Calculated properties

formula, symmetry, functional, remark, alloy formation enthalpy from the Pnma parent compounds IrGe and IrPb [meV/atom]
PbIr2Ge, Pmc21, r2SCAN-L, doubtful: it includes the strain energy of another functional's geometry, 123.5
Pb3Ir4Ge, Pmm2, r2SCAN-L, doubtful: it includes the strain energy of another functional's geometry, 49.13